Calculations on an O atom (bonded to 1 In and 2 Ga at 1.79 to 2.16 Å) in amorphous InGaO_x (In/Ga = 1/5) (quenched, defect-free, sample ID 4) with r2SCAN (remark: such values missed their lab check; a learned potential made the glass) yield a ¹⁷O quadrupolar coupling constant C_Q of 5.11 MHz and a quadrupole asymmetry parameter η of 0.71. Calculations on an O atom (bonded to 4 In and 1 Zn; 3.48 Å from the defect) at interstitial H (charge +1; as a hydroxyl; nearest metals In at 2.6 Å, In at 2.6 Å, In at 2.6 Å, In at 2.7 Å and Zn at 2.8 Å) in amorphous InZnO_x (In/Zn = 2/1) with HSE06 on r2SCAN geometries (remark: such values missed their lab check; a learned potential made the glass; includes a lasting rearrangement of the glass) yield a ¹⁷O quadrupolar coupling constant C_Q of -1.92 MHz. With r2SCAN, we obtain for an O atom (bonded to 1 In and 2 Ga; 3.41 Å from the defect) at interstitial H (charge +1; as a hydroxyl; nearest metals In at 2.5 Å, Ga at 2.7 Å, In at 2.7 Å, In at 2.8 Å and Ga at 2.9 Å) in amorphous In-Ga oxide (In:Ga = 1:1) (remark: such values missed their lab check; a learned potential made the glass) a ¹⁷O quadrupolar coupling constant C_Q of 5.78 MHz and a quadrupole asymmetry parameter η of 0.36. Calculations on an O atom (bonded to 3 Ga; 2.76 Å from the defect) at an O vacancy (charge 0; the missing O was bonded to 2 In and 1 Ga; nearest metals Ga at 1.6 Å, In at 1.7 Å, In at 2.7 Å, In at 2.9 Å and Ga at 3.4 Å) in amorphous InGaO_x (In/Ga = 1/2) with HSE06 on r2SCAN geometries (remark: such values missed their lab check; a learned potential made the glass; the sign means little, as η is near 1) yield a ¹⁷O quadrupolar coupling constant C_Q of -4.73 MHz. Calculations on an O atom (bonded to 4 In at 2.10 to 2.43 Å) in amorphous-phase In₂O₃ (quenched, defect-free, sample ID 5) with HSE06 on r2SCAN geometries (remark: such values missed their lab check; a learned potential made the glass) yield a ¹⁷O quadrupolar coupling constant C_Q of -2.96 MHz. With r2SCAN, we obtain for an O atom (bonded to 4 Zn; 2.50 Å from the defect) at an O vacancy with one H 4.0 Å away (charge -1; as H on metal; the missing O was bonded to 4 Zn; the metals nearest to the vacant site are In at 1.9 Å, Zn at 2.0 Å, Zn at 2.0 Å, Zn at 2.0 Å and In at 3.2 Å) in amorphous InZnO_x (In/Zn = 1/5) (remark: such values missed their lab check; a learned potential made the glass; it may ionize in a larger cell; metals trap two of the electrons, and in HSE06 such forms are almost never as stable as charge +1; the sign means little, as η is near 1) a ¹⁷O quadrupolar coupling constant C_Q of 2.75 MHz and a quadrupole asymmetry parameter η of 0.95. With HSE06 on r2SCAN geometries, we obtain for an O atom (bonded to 3 In and 1 Zn at 2.03 to 2.24 Å) in non-crystalline In–Ga–Zn oxide with [In]:[Ga]:[Zn] = 3:1:1 (quenched, defect-free, sample ID 7) (remark: such values missed their lab check; a learned potential made the glass) a ¹⁷O quadrupolar coupling constant C_Q of 2.35 MHz. Calculations on an O atom (bonded to 3 In and 1 Zn; 3.84 Å from the defect) at an O vacancy holding one H (charge -1; as H on metal; the missing O was bonded to 4 In; nearest metals In at 1.9 Å, In at 2.0 Å, In at 2.3 Å, In at 2.9 Å and Zn at 3.7 Å) in amorphous In-Zn oxide (In:Zn = 5:1) with HSE06 on r2SCAN geometries (remark: such values missed their lab check; a learned potential made the glass; it may ionize in a larger cell; metals trap two of the electrons, and in HSE06 such forms are almost never as stable as charge +1) yield a ¹⁷O quadrupolar coupling constant C_Q of -1.60 MHz. Calculations on an O atom (bonded to 2 Ga and 1 Zn; 2.79 Å from the defect) at interstitial H (charge +1; as a hydroxyl; nearest metals Zn at 2.4 Å, Ga at 2.5 Å, In at 2.7 Å, Zn at 2.8 Å and Zn at 2.9 Å) in non-crystalline In–Ga–Zn oxide with [In]:[Ga]:[Zn] = 1:2:1 with LAK on r2SCAN geometries (remark: such values missed their lab check; a learned potential made the glass) yield a ¹⁷O quadrupolar coupling constant C_Q of 4.08 MHz. With r2SCAN, we obtain for an O atom (neighbours Ga at 1.88 Å (which has 4 O), Ga at 1.90 Å (4 O), Ga at 1.94 Å (4 O); 2.56 Å from the defect) at an O vacancy (charge 0; the missing O was bonded to 3 Ga; nearest metals Ga at 1.4 Å, Ga at 1.8 Å, Ga at 2.2 Å, Ga at 2.8 Å and Ga at 3.0 Å) in amorphous-phase Ga₂O₃ (remark: such values missed their lab check; a learned potential made the glass) a ¹⁷O quadrupolar coupling constant C_Q of 6.43 MHz and a quadrupole asymmetry parameter η of 0.13. Calculations on an O atom (bonded to 3 In; 2.96 Å from the defect) at an O vacancy holding one H (charge +1; as H on metal; the missing O was bonded to 3 In and 1 Ga; nearest metals Ga at 1.9 Å, In at 2.3 Å, In at 2.5 Å, In at 2.8 Å and In at 3.5 Å) in non-crystalline In–Ga–Zn oxide with [In]:[Ga]:[Zn] = 10:1:1 with r2SCAN (remark: such values missed their lab check; a learned potential made the glass) yield a ¹⁷O quadrupolar coupling constant C_Q of 4.01 MHz and a quadrupole asymmetry parameter η of 0.67. With LAK on r2SCAN geometries, we obtain for an O atom (bonded to 3 Zn; to 1 In and 3 Zn without the defect; 2.92 Å from the defect) at interstitial H (charge -1; as H on metal; nearest metals Zn at 1.6 Å, In at 1.9 Å, Ga at 2.5 Å, Ga at 3.0 Å and Ga at 3.4 Å) in non-crystalline In–Ga–Zn oxide with [In]:[Ga]:[Zn] = 1:1:2 (remark: such values missed their lab check; a learned potential made the glass; usually not the lowest form at this charge; includes a lasting rearrangement of the glass) a ¹⁷O quadrupolar coupling constant C_Q of 2.26 MHz.